Calculated properties

Within DFT-PBEsol, the band of the torsion of OH bonded to Si (mixed with the antisymmetric Ru-C stretch of C bonded to O and Ru; one mode per cell) at the reacting site after the step Ru(chd)(CO)3 → Ru(chd)(CO)2* + CO (chd = 1,3-cyclohexadiene) on α-cristobalite SiO2(101) with a single-silanol density of 4.9 nm⁻² (supercell cross-section 1.6 nm²) (remark: such values missed their lab check in r2SCAN+rVV10; the product may have lower forms) is found to have a harmonic normal-mode frequency of 545 cm⁻¹.